Calculated properties

DFT (PBEsol) run on ordered SrCaSn0.25Ge0.75 (space group #6) finished: volume per atom = 31 Å³ per atom
DFT (PBE) run on Sc4O3Se2S (space group #5), (100) slab, 17.5 Å film (remark: doubtful: the cells may differ in a second way, such as a distortion that only some of them made, so their differences needn't come from the stated change) finished: mean nearest-neighbour (NN) spacing = 2.190 Å, vertical distance between the film's topmost and bottommost nuclei = 18.15 Å, smallest interatomic separation = 1.944 Å